HfTi2Si3C6 in P31m, neutral Hf-on-Ti antisite, 36-atom cell; r2SCAN; average outward displacement of the defect's nearest neighbors: 0.090 Å; largest displacement of a host atom: 0.094 Å
BeZnSe2 in R3m, rhombohedral, neutral interstitial H atom, supercell of 28 atoms; r2SCAN; total magnetic moment per cell: 1 μ_B; highest spin moment of any atom: 0.256 μ_B
Sn3ZnO4 in Pmm2, orthorhombic, two-dimensional crystal, 3-layer stack; LDA (remark: doubtful); ionization energy: 4.1 eV
CdZnCl4 in C2/m, monoclinic, two-dimensional crystal, 1-layer; PBE+D3(BJ); ionization energy: 7.9 eV
MoW3S8 in R3m, rhombohedral, two-dimensional crystal, 2-layer stack; r2SCAN (remark: doubtful); ionization energy: 5.5 eV
baddeleyite-type HfO2, (010) slab, slab thickness = 5.2 Å; HSE06@PBE; ionization energy: 5.1 eV
Fe2Co4Ni in C2/m, monoclinic, (100) slab, slab thickness = 9.9 Å; PBEsol; electron work function: 4.6 eV
Na2H8AsPO10 in Pm, monoclinic; PBEsol (remark: doubtful); directionally averaged hole effective mass (harmonic mean): 9.114 mₑ